{"formula": "amorphous InGaZnO4", "case": "O atom (bonded to 2 Ga and 1 Zn; 1.77 Å from the defect) at interstitial H (charge -1; as a hydroxyl; nearest metals Ga at 2.5 Å, Ga at 2.7 Å, In at 2.8 Å, Ga at 3.2 Å and Zn at 3.2 Å)", "xc": "LAK on r2SCAN geometries", "remark": "such values missed their lab check; a learned potential made the glass; it may ionize in a larger cell; metals trap two of the electrons, and in HSE06 such forms are almost never as stable as charge +1; includes a lasting rearrangement of the glass", "¹⁷O quadrupolar coupling constant C_Q [MHz]": 3.04}